tetragonal ScHfCu in I4mm | r2SCAN meta-GGA | formation energy -0.09 eV per atom
La2Co3Ir in R-3m | rMS-RPBEl | theoretical band gap 0.00 eV
monoclinic Hf4ZrSe8Te2 in Cm, 2D sheet, 1-layer-thick film | rVV10 | work function 5.08 eV
tetragonal MgTiAu4 in P4/mmm | r2SCAN meta-GGA | lattice constant a 3.418 Å | lattice constant c 8.799 Å | density 13.89 g/cm³ | mean distance to the nearest neighbour 2.795 Å | shortest distance between two atoms 2.776 Å
triclinic Cu2C3S3 in P-1, Pd substitutional on Cu (Pd_Cu) (site 3 of 3), 1 of 8 replaced | DFT (PBEsol) | substitution energy -0.01 eV
cubic Zr3N4 | M06 | theoretical band gap 2.47 eV [observed: band gap 1.6 eV (cubic Th3P4 type, direct; spectroscopy combined with theory, soft X-ray spectroscopy)]
TiCo2Al in Imm2 | DFT (PBEsol) | bulk modulus 187 GPa
trigonal Li2BaCaP2 (11-20) in P-3m1, 6.6 Å slab | SCAN+rVV10 | theoretical smallest direct gap 1.144 eV
orthorhombic RbAuZnS2 in Cmme, neutral Au on the S site (Au_S), 30-atom simulation cell, with respect to the elemental phases | r2SCAN meta-GGA | formation energy 3.44 eV
orthorhombic Hf2MoZn2 in Cmmm | PET-MAD-S 1.6 (machine-learned potential) | bulk modulus 120 GPa
triclinic Ga8Te3Se4S in P1, P substitutional on Se (P_Se) (site 3 of 4), 1 of 8 replaced | HSE06+D3(BJ) (remark: doubtful) | substitution energy 1.68 eV
trigonal In2PSb in P-3m1 | PET-OMat-S (machine-learned potential) | shear modulus (Hill average) 13.19 GPa | Young's modulus (Hill average) 36.41 GPa | elastic constant C11 65.34 GPa | elastic constant C12 48.83 GPa | elastic constant C13 39.32 GPa | elastic constant C33 69.00 GPa
tetragonal FeCoPdNi (110) in P4mm, 3.6 Å slab | DFT (PBEsol) | theoretical band gap 0.00 eV
orthorhombic MgAl2O4 in Cmcm, Re substitutional on Mg (Re_Mg), 1 of 6 replaced | SCAN+rVV10 | net spin moment of the cell 0.999 μB | largest spin moment on one atom 0.837 μB
orthorhombic Pt5Ni (010) in Cmmm, 5.8 Å slab | HSE06 hybrid DFT | density of states within about 0.2 eV of the Fermi level 0.443 states/eV per atom | spin polarisation near the Fermi level -16.94 % | largest spin moment on one atom 1.548 μB
PbClI in P4/nmm, (100) surface, 7.1 Å film | HISS+SOC | theoretical smallest direct gap 2.714 eV